Calculations on gaseous GeHCl2 (name: dichlorogermyl radical) with ωB97M-V without VV10//ωB97X-D3(BJ) yield a total dipole moment of 1.86 D.
Calculations on SiI3CH3 adsorbed on Si-terminated NbSi2(10-12) with r²SCAN+rVV10//rev-vdW-DF2 (remark: the same calculation in rev-vdW-DF2 missed its lab check on binding energies; an adsorbed state has a lower form, perhaps behind a barrier) yield a ΔG_ads (harmonic approximation, 200 °C, 10 Pa) of 0.58 eV, a ΔG_ads (harmonic approximation, 300 °C, 10 Pa) of 0.85 eV and a ΔG_ads (harmonic approximation, 400 °C, 10 Pa) of 1.11 eV.
Calculations on δ′-Al3Li (space group Pm-3m) with DFT-PBEsol yield a unit-cell edge length a of 4.0003 angstrom. As measured, it has a = 4.01 Å (δ' (L12)).
With harmonic transition-state theory on rev-vdW-DF2, we obtain for CH₂C(C)C(C)CH* dissociation into CH₂CC* and CHCC* on Ru(10-11) (remark: this method missed its lab check on barriers) a log₁₀ of the forward rate constant kf (s⁻¹) at 200 °C of 5.0, a log₁₀ of the forward rate constant kf (s⁻¹) at 300 °C of 6.5, a log₁₀ of the forward rate constant kf (s⁻¹) at 400 °C of 7.6 and a log₁₀(k_−1/s⁻¹), reverse step, per site with θ = 1 for each reacting adsorbate, T = 300 °C of 3.9.
Calculations on a H interstitial defect in beta-Si₃N₄ (charge 0, spin 1/2, about C3h symmetry, nucleus: Si with 4 N at 1.73 to 1.74 Å, 2.68 Å from the atom with the most spin, mean of 3 alike) with r²SCAN on HSE06 geometries (remark: this charge is never the stable one) yield an atomic spin population (Voronoi partitioning) of -0.001 electrons.
With TASK, we obtain for a-Al₂O₃/a-InGaZnO₄ interface with a nearby oxygen vacancy (layer: amorphous Al₂O₃, distance from interface 2: 0.4 Å, bonded atoms: 2 Al + 2 In) (remark: one site in one model; shallow levels aren't counted; includes a wider rearrangement of the stack; a lower structure may be missing) a thermodynamically stable charge state for all Fermi levels in the gap of amorphous InGaZnO₄ of 2 e.
With DFT (LDA), we obtain for polar orthorhombic HfO₂ (space group Pca2_1) with 6.25% of the cations replaced by Y and 6.25% by Nb (no applied stress, random alloy modelled by one Hf₂₈Y₂Nb₂O₆₄ SQS, single-domain, axis convention: 1 the longest axis, 3 parallel to P on the fluorite-referenced branch) (remark: not checked against measurements) a piezoelectric coefficient e33 of -1.51 C/m2, a piezoelectric coefficient e31 of -1.34 C/m2, a piezoelectric coefficient e32 of -1.39 C/m2, a piezoelectric coefficient e15 of -0.16 C/m2 and a piezoelectric coefficient e24 of 0.76 C/m2.
With rev-vdW-DF2//r²SCAN+rVV10, we obtain for the etch step F2(g) → F (on a further Si and a further Si) + F (on the site's neighbour Si), with the surface's Si-Si parted (the first reaction of F2 near the Si-Si dimer bond of (*O)2(*SiF)SiF; O inserted in two of its back bonds) on Si(100)-(2×1), with one F on each dimer atom (1.18 nm² cell) (remark: not checked against measurements) a pre-reaction adsorption energy (negative = favorable) of -0.10 eV and a reaction energy from separated reactants to product of -6.33 eV.
Calculations on interstitial H near the interface of Si3N4 on the polar faces of Al0.25Ga0.75N (5.8 Å into the Al0.25Ga0.75N from interface 2, the N face, (000-1), of Al0.25Ga0.75N against Si3N4, bonded to 1 N at charge +1, bonded to 3 Al at charge -1, Fermi level at the VBM of Al0.25Ga0.75N, against H2 molecules) with HISS (remark: one site in one model; not checked against measurements) yield a formation energy, charge state +1 of -2.26 eV.
Calculations on an Au interstitial defect in CuAu-ordered Ga₀.₅Al₀.₅As (space group P-4m2) (alloy with an ordered atomic arrangement) with DFT-HSE06 (remark: a lower state may be missing; this method missed its lab check) yield a maximum stable charge state, q_max of 1 e and a minimum stable charge state of -1 e.
Calculations on the [Co(C₃H₄N₂)(H₂O)₅]³⁺ complex in water (octahedral, singlet, ligand bound by 1 ring N, protonated at ring N; ligand, in any protonation state: pyrazole) with B3LYP-D4/C-PCM with no outer waters yield a harmonic frequency of the highest-energy normal mode of 3763 1/cm.
With r²SCAN+rVV10, we obtain for adsorbed SiCl₃ on alpha-cristobalite SiO₂(101), 4.9 single SiOH/nm² (intact molecule, surface coverage 0.61 nm^-2) a net Bader charge of the adsorbate of 0.03 e, an adsorption-induced vacuum level shift of 0.01 eV and an absolute Hirshfeld spin moment of the adsorbate of 0.90 μ_B.